Simulation summary

scalar-relativistic LDA gives a two-atom system of uncharged Li and Ru in free space (b = 0 trajectory on the lowest electronic state found, as a function of relative translational energy) (remark: not checked against measurements) a r_min at 1000 eV of 0.3193 Å and a r_min at 3000 eV of 0.186 Å.
scalar-relativistic ωB97M-V gives a two-atom system of uncharged Nb and Ru in free space (b = 0 trajectory on the lowest electronic state found, as a function of relative translational energy) (remark: not checked against measurements) a r_min at 1000 eV of 0.675 Å and a r_min at 3000 eV of 0.4781 Å.